At the r2SCAN+rVV10 on rev-vdW-DF2 geometries level, an ordered monolayer of the aminosilane C12H29NSi (O-H* + R-SiMe2(NMe2) → O-SiMe2R* + HNMe2, R = octyl) on α-quartz SiO2(10-10) with 7.6 vicinal silanols per nm² (2.55 molecules per square nanometre, with 2 in the computational cell) (remark: not checked against measurements) shows an energy of reaction per attached molecule starting from the unfunctionalised substrate and the gas (negative if downhill) of -1.20 eV. According to HISS, an As vacancy with added F near the interface of Al2O3 on InAs(001) terminated by In (InAs side, 2.0 Å from interface 1, i.e. the upper (001) face of InAs with cation termination meeting Al2O3) (remark: one site in one model; includes a wider rearrangement of the stack; the defect moves or rebonds away from this site; its depth differs with its charge; not checked against measurements) has a fluorine binding energy (positive when bound, relative to the free atom) for a charge-conserving reaction at q = +2 of 4.29 eV, an energy released on binding a free F atom when EF lies at the top of the InAs valence band of 3.75 eV and a fluorine binding energy referenced to the isolated atom (Fermi energy at the center of the InAs bandgap, positive if favorable) of 4.03 eV. At the PW6B95-D3(BJ)//ωB97X-D3(BJ) level, the protonolysis reaction MoF5 + HN(CH3)2 → Mo(N(CH3)2)F4 + HF in the gas phase (remark: the same calculation in ωB97M-V missed its lab check on activation energies) shows an enthalpic barrier at 298 K from infinitely separated reactants along the doublet reaction path of -13.6 kJ/mol. At the r²SCAN level, the Mo–Mo solute pair (both atoms on Cu lattice sites) in Cu (space group Fm-3m, cubic) (separated by 4.41 Å, their lattice sites by 4.37 Å, 2 host atoms adjacent to both, 108-site supercell) shows a Mo site moment, m(Mo) of 0.00 μB. According to DD-r2SCAN, a defect pair of an oxygen vacancy and calcium substituting for lanthanum (VO–CaLa) in rhombohedral AlLaO3 (lowest formation energy configuration for each q) (remark: rough, as the host's stress is far from linear; not checked against measurements) has a pressure dependence of the (+1/0) level above EV, d(ET − EV)/dP of -2 meV/GPa and a pressure derivative of the (+1/0) level depth below the conduction-band minimum of -6 meV/GPa. At the r2SCAN on r2SCAN+rVV10 geometries level, one Ar atom in non-crystalline TiSi2O6 (at one cell's bottleneck, in a ring of 3 Ti, 4 Si and 7 O atoms, centred 2.19 Å from the nearest atom of the undisturbed glass, closest contact Ar to O 2.59 Å) (remark: not checked against measurements; a learned potential made the glass) shows a percolation barrier for permeation through the glass, measured from the free gas of 1.71 eV. At the HISS level, As on Ga's site with added H near the interface of Al2O3 on cation-terminated In0.5Ga0.5As(001) (In0.5Ga0.5As side, 3.1 Å from interface 1, i.e. the upper (001) face of In0.5Ga0.5As with cation termination meeting Al2O3) (remark: one site in one model; the passivant doesn't stay bonded at the defect; not checked against measurements) shows a hydrogen binding energy (positive when bound, relative to the free atom) for a charge-conserving reaction at q = +1 of 2.13 eV, an energy released on binding a free H atom when EF lies at the top of the In0.5Ga0.5As valence band of 1.75 eV and a hydrogen binding energy referenced to the isolated atom (Fermi energy at the center of the In0.5Ga0.5As bandgap, positive if favorable) of 2.13 eV. At the HSE06 (relaxed in HSE06) level, an O vacancy holding one H in amorphous In-Ta oxide (In:Ta = 5:1) (average over sites) (remark: a learned potential made the glass; not checked against measurements; in r2SCAN it would probably ionise first at some sites) shows a smallest activation energy for an elementary H jump between metal cations, charge state +1 of 1.18 eV and a min. single-hop energy barrier for hydroxyl formation from H bound to metal, charge state +1 of 1.21 eV. At the r2SCAN+rVV10 level, an unsupported (111) thin film of fluorite-structured CeO2 (Fm-3m) with 6 cation layers (bare 1×2 supercell of 102 Å² with 1 Hf substituting for Ce, dopants in the surface cation layer) (remark: this method missed its lab check) shows a segregation energy from the film's middle (negative if favorable) of 0.167 eV per Hf. At the r2SCAN on HSE06 geometries level, Ir on Zn's site in wurtzite ZnO (space group P63mc) (charge 0, spin 3/2, about C3v symmetry, nucleus: Zn with 4 O at 1.96 to 1.98 Å, 3.26 Å from the atom with the most spin, mean of 6 alike) (remark: the isotropic part lacks core polarization) shows a ⁶⁷Zn isotropic hyperfine interaction A_iso of -1.36 MHz and a ⁶⁷Zn anisotropic hyperfine constant b (A∥ = a + 2b) of -0.23 MHz. At the r2SCAN+rVV10 level, a bilayer of BiTeBr (Br-Bi-Te from the bottom) on BiTeBr (Te-Bi-Br from the bottom) in AbC AcB stacking (sites lettered from the bottom, anions in capitals) (remark: not checked against measurements) shows a vertical distance between the nearest atomic planes of adjacent layers of 2.984 Å, an electrostatic potential jump from the vacuum below to the vacuum above of -17.0 mV, a rigid-layer shear (C) mode frequency of 12.0 cm^-1, an interlayer breathing mode of rigid layers of 21.6 cm^-1, an avg. ESP at upper-layer atoms minus avg. ESP at lower-layer atoms of -17.8 mV and an interlayer charge transfer (electrons moved from the lower to the upper layer) of 0.33 ×10¹² cm⁻². At the RPBE//r2SCAN+rVV10 level, a neutral C atom on As's site in clean GaAs(110) surface under −3.0% in-plane strain (surface supercell of 1.27 nm²) (remark: r2SCAN+rVV10 missed its lab check) shows a ΔE_seg(L6→L1, the top layer), negative for favourable segregation of 0.79 eV, an E(layer 2) − E(layer 6) of -0.05 eV, a segregation energy from the 6th to the 3rd atomic layer, negative if favorable of 0.20 eV and an energy of the atom in the fourth layer relative to the sixth layer of -0.03 eV.